{"compound": "ZrPt₅GaAl", "space_group": "I4mm, #107", "system": "H interstitial (Hᵢ)", "method": "r²SCAN", "binding energy of an extra hydrogen atom to the host lattice [eV]": -1.07, "excess volume of the cell with one added H atom over the pristine cell [Å³]": 3.8, "net cell magnetic moment change ΔM for one added H atom [μB]": 0.00}
{"compound": "GdHCl", "space_group": "R-3m", "method": "r2SCAN+rVV10", "ρ [g/cm³]": 5.63, "energy above the convex hull of competing phases [meV per atom]": -55, "crystal binding energy relative to isolated atoms [eV atom⁻¹]": 4.30, "D(E_F) [per eV per atom]": 0.13}
{"compound": "HeV₁₀Si₄", "space_group": "I422, #97", "system": "treated as non-magnetic", "method": "r²SCAN", "formation energy [eV atom⁻¹]": -0.08}
{"compound": "ThNF (thorium nitride fluoride)", "space_group": "R-3m, #166", "method": "r²SCAN", "ρ [g/cm³]": 9.34, "energy above the convex hull of competing phases [meV per atom]": -121, "crystal binding energy relative to isolated atoms [eV atom⁻¹]": 7.00}